When the gas-phase dissociative electron attachment e⁻ + TaMeCl → TaCl⁻ + CH3 is calculated with ωB97M-V//ωB97X-D3(BJ) (remark: not checked against measurements; includes a large, rough spin-orbit shift; a ground state's spin is unsure), the thermochemical threshold energy at 0 K is 1.75 eV. We ran CCSD(T)//ωB97X-D3(BJ) on H⁻ production by DEA to gas-phase IrH(CO) with Ir(CO) as the neutral fragment (remark: not checked against measurements; includes a large, rough spin-orbit shift) and found that its thermochemical threshold energy at 0 K is 2.09 eV. When the gas-phase ion-pair formation e⁻ + ZnCl(iPr-amd) → Zn(iPr-amd)⁺ + Cl⁻ + e⁻ (iPr-amd: N,N'-diisopropylacetamidinato) is calculated with B2GP-PLYP-D3(BJ)//ωB97X-D3(BJ) (remark: not checked against measurements), the thermochemical threshold energy at 0 K is 7.47 eV. We ran CCSD(T)//ωB97X-D3(BJ) on the gas-phase dissociative electron attachment e⁻ + TeHMe → TeH⁻ + CH3 (remark: not checked against measurements) and found that its thermochemical threshold energy at 0 K is 0.17 eV. We ran PBE0-D3(BJ)//ωB97X-D3(BJ) on the dissociative attachment process e + GeHF2 → H + GeF2⁻ in the gas phase (remark: not checked against measurements) and found that its thermochemical threshold energy at 0 K is 0.21 eV. We ran ωB97M-V//ωB97X-D3(BJ) on the gas-phase dissociative ionization e⁻ + SbCl2(NMe2) → SbCl(NMe2) + Cl⁺ + 2 e⁻ (remark: not checked against measurements) and found that its thermochemical threshold energy at 0 K is 16.48 eV. We ran r²SCAN-D4//ωB97X-D3(BJ) on the gas-phase ion-pair formation e⁻ + AlMe2(NEt2) → AlMe2⁻ + NEt2⁺ (rearranged) + e⁻ (remark: not checked against measurements) and found that its thermochemical threshold energy at 0 K is 8.26 eV. When the gas-phase dissociative electron attachment e⁻ + AcOEt → OAc + C2H5⁻ (parent molecule: ethyl acetate) is calculated with r²SCAN-D4//ωB97X-D3(BJ) (remark: not checked against measurements), the thermochemical threshold energy at 0 K is 3.68 eV. We ran PBE0-D3(BJ)//ωB97X-D3(BJ) on the gas-phase dissociative ionization e⁻ + GaCl(NMe2)2 → GaCl(NMe2) + NMe2⁺ + 2 e⁻ (remark: not checked against measurements; a ground state's spin is unsure; the ion is taken intact, though it has a lower isomer) and found that its thermochemical threshold energy at 0 K is 11.64 eV. We ran ωB97M-V//ωB97X-D3(BJ) on dissociative electron ionisation of an isolated SeO(OH)2 molecule giving neutral Se(OH)2, O⁺ and 2 outgoing electrons (remark: not checked against measurements) and found that its thermochemical threshold energy at 0 K is 17.82 eV. We ran ωB97M-V//ωB97X-D3(BJ) on the gas-phase ion-pair formation e⁻ + Al(OiPr) → Al⁺ + OiPr⁻ + e⁻ (remark: not checked against measurements) and found that its thermochemical threshold energy at 0 K is 9.08 eV. When the gas-phase dissociative electron attachment e⁻ + NbMe2 → NbMe⁻ + CH3 is calculated with PBE0-D3(BJ)//ωB97X-D3(BJ) (remark: not checked against measurements; a ground state's spin is unsure), the thermochemical threshold energy at 0 K is 2.24 eV. We ran CCSD(T)//ωB97X-D3(BJ) on the dipolar dissociation (DD) channel e⁻ + WF3(OH) → F⁻ + [WF2(OH)]⁺ + e⁻ (gas phase) (remark: not checked against measurements; a ground state's spin is unsure) and found that its thermochemical threshold energy at 0 K is 9.88 eV. We ran PBE0-D3(BJ)//ωB97X-D3(BJ) on the dipolar dissociation (DD) channel e⁻ + AsF2Br → Br⁻ + [AsF2]⁺ + e⁻ (gas phase) (remark: not checked against measurements) and found that its thermochemical threshold energy at 0 K is 8.78 eV. We ran r²SCAN-D4//ωB97X-D3(BJ) on the gas-phase dissociative electron attachment e⁻ + CH2tBu → Me2C=CH2 + CH3⁻ (parent molecule: neopentyl radical) (remark: not checked against measurements) and found that its thermochemical threshold energy at 0 K is 0.97 eV. When the gas-phase dissociative electron attachment e⁻ + Si(nPr) → Si + nPr⁻ is calculated with r²SCAN-D4//ωB97X-D3(BJ) (remark: not checked against measurements), the thermochemical threshold energy at 0 K is 2.86 eV. When the dissociative attachment process e + AlHBr → Br + AlH⁻ in the gas phase is calculated with B2GP-PLYP-D3(BJ)//ωB97X-D3(BJ) (remark: not checked against measurements), the thermochemical threshold energy at 0 K is 2.88 eV. When dissociative electron ionisation of an isolated HfCl(OH)2 molecule giving neutral Hf(OH)2, Cl⁺ and 2 outgoing electrons is calculated with r²SCAN-D4//ωB97X-D3(BJ) (remark: not checked against measurements), the thermochemical threshold energy at 0 K is 18.68 eV. When the gas-phase dissociative ionization e⁻ + CNMe → CN + CH3⁺ + 2 e⁻ (parent molecule: methyl isocyanide) is calculated with B2GP-PLYP-D3(BJ)//ωB97X-D3(BJ) (remark: this method's mean absolute error is over its lab check's limit), the thermochemical threshold energy at 0 K is 14.08 eV. We ran B2GP-PLYP-D3(BJ)//ωB97X-D3(BJ) on the gas-phase ion-pair formation e⁻ + GaMe2(OEt) → GaMe2⁺ + OEt⁻ + e⁻ (remark: not checked against measurements) and found that its thermochemical threshold energy at 0 K is 8.39 eV. We ran B2GP-PLYP-D3(BJ)//ωB97X-D3(BJ) on the dipolar dissociation (DD) channel e⁻ + PtF3 → F⁻ + [PtF2]⁺ + e⁻ (gas phase) (remark: not checked against measurements) and found that its thermochemical threshold energy at 0 K is 10.26 eV. We ran PBE0-D3(BJ)//ωB97X-D3(BJ) on the gas-phase dissociative electron attachment e⁻ + SnCl4(OMe2) → SnCl3(OMe2)⁻ (as loosely held pieces) + Cl (remark: not checked against measurements) and found that its thermochemical threshold energy at 0 K is -0.45 eV. We ran PBE0-D3(BJ)//ωB97X-D3(BJ) on the gas-phase dissociative ionization e⁻ + SnCl2(NMe3) → SnCl2⁺ + NMe3 + 2 e⁻ (remark: not checked against measurements) and found that its thermochemical threshold energy at 0 K is 10.99 eV. When the dipolar dissociation (DD) channel e⁻ + HfI2 → I⁻ + [HfI]⁺ + e⁻ (gas phase) is calculated with B2GP-PLYP-D3(BJ)//ωB97X-D3(BJ) (remark: not checked against measurements), the thermochemical threshold energy at 0 K is 7.77 eV. When the gas-phase dissociative ionization e⁻ + (SiMe2OMe)2O → CH3OSi(CH3)2OSi(CH3)2OCH2 + H⁺ + 2 e⁻ (parent molecule: 1,3-dimethoxytetramethyldisiloxane) is calculated with B2GP-PLYP-D3(BJ)//ωB97X-D3(BJ) (remark: not checked against measurements), the thermochemical threshold energy at 0 K is 17.56 eV. When the gas-phase dissociative electron attachment e⁻ + CuCp(CO) → CuCp⁻ + CO is calculated with r²SCAN-D4//ωB97X-D3(BJ) (remark: not checked against measurements; a structure keeps a stray imaginary mode), the thermochemical threshold energy at 0 K is 1.55 eV. When the gas-phase dissociative electron attachment e⁻ + tBu-amd → (CH3)2CNC(CH3)NC(CH3)3⁻ + CH3 (parent molecule: the neutral radical of the N,N'-di-tert-butylacetamidinato ligand) is calculated with ωB97M-V//ωB97X-D3(BJ) (remark: not checked against measurements), the thermochemical threshold energy at 0 K is 1.00 eV. When the gas-phase dissociative ionization e⁻ + GeMe2(SiH3) → GeMe2⁺ + SiH3 + 2 e⁻ is calculated with r²SCAN-D4//ωB97X-D3(BJ) (remark: not checked against measurements), the thermochemical threshold energy at 0 K is 9.72 eV. We ran PBE0-D3(BJ)//ωB97X-D3(BJ) on the gas-phase ion-pair formation e⁻ + SnHCl2 → SnHCl⁺ (rearranged) + Cl⁻ + e⁻ (remark: not checked against measurements) and found that its thermochemical threshold energy at 0 K is 7.50 eV. We ran PBE0-D3(BJ)//ωB97X-D3(BJ) on the reaction CH2SH(g) + e⁻ → H2CS⁺(g) + H(g) + 2e⁻ (parent molecule: sulfanylmethyl radical) (remark: not checked against measurements) and found that its thermochemical threshold energy at 0 K is 11.20 eV. When the gas-phase dissociative ionization e⁻ + SnCl4(NHMe2) → SnCl3(NHMe2)⁺ + Cl + 2 e⁻ is calculated with PBE0-D3(BJ)//ωB97X-D3(BJ) (remark: not checked against measurements), the thermochemical threshold energy at 0 K is 10.02 eV. We ran r²SCAN-D4//ωB97X-D3(BJ) on the gas-phase dissociative electron attachment e⁻ + SiCl3(NH3) → SiCl2(NH3)⁻ (as loosely held pieces) + Cl (remark: not checked against measurements) and found that its thermochemical threshold energy at 0 K is 1.88 eV.